compound, method, remark, result
"single zirconium adatom at an A-type step, with its square microfacet, on Co(0001)", transition-state theory on r2SCAN+rVV10 with RPBE's prefactor, this method missed its lab check on barriers, hop-over (roll-over) step-descent rate per path at 25 °C 5.5e-12 s⁻¹; hop-over (roll-over) step-descent rate per path at 100 °C 2.8e-07 s⁻¹; hop-over (roll-over) step-descent rate per path at 250 °C 0.063 s⁻¹; hop-over (roll-over) step-descent rate per path at 400 °C 58 s⁻¹
a single Bi adatom at a B step (with a triangular microfacet) of Al(111), transition-state theory on RPBE with r2SCAN+rVV10's prefactor, the same calculation in r2SCAN+rVV10 missed its lab check on barriers, hop-over (roll-over) step-descent rate per path at 25 °C 2e+06 s⁻¹; hop-over (roll-over) step-descent rate per path at 100 °C 3e+07 s⁻¹; hop-over (roll-over) step-descent rate per path at 250 °C 6.3e+08 s⁻¹; hop-over (roll-over) step-descent rate per path at 400 °C 3.5e+09 s⁻¹
"single silver adatom at an A-type step, with its square microfacet, on Rh(111)", transition-state theory on RPBE with PBEsol's prefactor, the same calculation in r2SCAN+rVV10 missed its lab check on barriers, hop-over (roll-over) step-descent rate per path at 25 °C 4.7e+07 s⁻¹; hop-over (roll-over) step-descent rate per path at 100 °C 3.7e+08 s⁻¹; hop-over (roll-over) step-descent rate per path at 250 °C 3.9e+09 s⁻¹; hop-over (roll-over) step-descent rate per path at 400 °C 1.4e+10 s⁻¹
one Al adatom at the triangular-microfaceted B step of the Hf(0001) surface, transition-state theory on PBEsol, the same calculation in r2SCAN+rVV10 missed its lab check on barriers, hop-over (roll-over) step-descent rate per path at 25 °C 3.8e-05 s⁻¹; hop-over (roll-over) step-descent rate per path at 100 °C 0.10 s⁻¹; hop-over (roll-over) step-descent rate per path at 250 °C 800 s⁻¹; hop-over (roll-over) step-descent rate per path at 400 °C 120000 s⁻¹
a single Co adatom at a B step (with a triangular microfacet) of Ir(111), transition-state theory on RPBE with r2SCAN+rVV10's prefactor, the same calculation in r2SCAN+rVV10 missed its lab check on barriers, hop-over (roll-over) step-descent rate per path at 25 °C 2.5e+07 s⁻¹; hop-over (roll-over) step-descent rate per path at 100 °C 2.5e+08 s⁻¹; hop-over (roll-over) step-descent rate per path at 250 °C 3.4e+09 s⁻¹; hop-over (roll-over) step-descent rate per path at 400 °C 1.5e+10 s⁻¹
a single Nb adatom at a close-packed step of Ta(110), transition-state theory on r2SCAN+rVV10 with PBEsol's prefactor, this method missed its lab check on barriers; the slab's magnetism may be an artefact, hop-over (roll-over) step-descent rate per path at 25 °C 5.8e-19 s⁻¹; hop-over (roll-over) step-descent rate per path at 100 °C 9.2e-13 s⁻¹; hop-over (roll-over) step-descent rate per path at 250 °C 1.1e-05 s⁻¹; hop-over (roll-over) step-descent rate per path at 400 °C 0.087 s⁻¹
single Hf adatom at a close-packed step of Mo(110), transition-state theory on r2SCAN+rVV10, this method missed its lab check on barriers; the program warned about an electronic state; the slab's magnetism may be an artefact, hop-over (roll-over) step-descent rate per path at 25 °C 1.5e-14 s⁻¹; hop-over (roll-over) step-descent rate per path at 100 °C 2.6e-09 s⁻¹; hop-over (roll-over) step-descent rate per path at 250 °C 0.0024 s⁻¹; hop-over (roll-over) step-descent rate per path at 400 °C 5.0 s⁻¹
single Ti adatom at a close-packed step of Ag(100), transition-state theory on PBEsol with r2SCAN+rVV10's prefactor, "the same calculation in r2SCAN+rVV10 missed its lab check on barriers; the adatom is metastable, as it's lower once it enters or rearranges the surface", hop-over (roll-over) step-descent rate per path at 25 °C 2.6e-06 s⁻¹; hop-over (roll-over) step-descent rate per path at 100 °C 0.012 s⁻¹; hop-over (roll-over) step-descent rate per path at 250 °C 190 s⁻¹; hop-over (roll-over) step-descent rate per path at 400 °C 41000 s⁻¹
"single bismuth adatom at an A-type step, with its square microfacet, on Pt(111)", transition-state theory on PBEsol, the same calculation in r2SCAN+rVV10 missed its lab check on barriers, hop-over (roll-over) step-descent rate per path at 25 °C 490 s⁻¹; hop-over (roll-over) step-descent rate per path at 100 °C 39000 s⁻¹; hop-over (roll-over) step-descent rate per path at 250 °C 5.8e+06 s⁻¹; hop-over (roll-over) step-descent rate per path at 400 °C 9.3e+07 s⁻¹
"single bismuth adatom at an A-type step, with its square microfacet, on Ru(0001)", transition-state theory on PBEsol, the same calculation in r2SCAN+rVV10 missed its lab check on barriers, hop-over (roll-over) step-descent rate per path at 25 °C 31000 s⁻¹; hop-over (roll-over) step-descent rate per path at 100 °C 1e+06 s⁻¹; hop-over (roll-over) step-descent rate per path at 250 °C 5.2e+07 s⁻¹; hop-over (roll-over) step-descent rate per path at 400 °C 4.6e+08 s⁻¹
"single tantalum adatom at an A-type step, with its square microfacet, on Re(0001)", transition-state theory on RPBE with r2SCAN+rVV10's prefactor, the same calculation in r2SCAN+rVV10 missed its lab check on barriers, hop-over (roll-over) step-descent rate per path at 25 °C 6.1e-06 s⁻¹; hop-over (roll-over) step-descent rate per path at 100 °C 0.021 s⁻¹; hop-over (roll-over) step-descent rate per path at 250 °C 220 s⁻¹; hop-over (roll-over) step-descent rate per path at 400 °C 37000 s⁻¹
one Mg adatom at the triangular-microfaceted B step of the Ti(0001) surface, transition-state theory on PBEsol, the same calculation in r2SCAN+rVV10 missed its lab check on barriers; the program warned about an electronic state, hop-over (roll-over) step-descent rate per path at 25 °C 0.029 s⁻¹; hop-over (roll-over) step-descent rate per path at 100 °C 19 s⁻¹; hop-over (roll-over) step-descent rate per path at 250 °C 30000 s⁻¹; hop-over (roll-over) step-descent rate per path at 400 °C 1.8e+06 s⁻¹
"single iron adatom at an A-type step, with its square microfacet, on Au(111)", transition-state theory on RPBE with r2SCAN+rVV10's prefactor, "the same calculation in r2SCAN+rVV10 missed its lab check on barriers; the adatom is metastable, as it's lower once it enters or rearranges the surface", hop-over (roll-over) step-descent rate per path at 25 °C 66000 s⁻¹; hop-over (roll-over) step-descent rate per path at 100 °C 2.3e+06 s⁻¹; hop-over (roll-over) step-descent rate per path at 250 °C 1.3e+08 s⁻¹; hop-over (roll-over) step-descent rate per path at 400 °C 1.3e+09 s⁻¹
single In adatom at a close-packed step of Cu(100), transition-state theory on PBEsol with r2SCAN+rVV10's prefactor, the same calculation in r2SCAN+rVV10 missed its lab check on barriers, hop-over (roll-over) step-descent rate per path at 25 °C 60000 s⁻¹; hop-over (roll-over) step-descent rate per path at 100 °C 2e+06 s⁻¹; hop-over (roll-over) step-descent rate per path at 250 °C 1e+08 s⁻¹; hop-over (roll-over) step-descent rate per path at 400 °C 9.3e+08 s⁻¹
a single In adatom at an A step (with a square microfacet) of Zn(0001), transition-state theory on r2SCAN+rVV10, this method missed its lab check on barriers, hop-over (roll-over) step-descent rate per path at 25 °C 3.6e+09 s⁻¹; hop-over (roll-over) step-descent rate per path at 100 °C 1e+10 s⁻¹; hop-over (roll-over) step-descent rate per path at 250 °C 3.6e+10 s⁻¹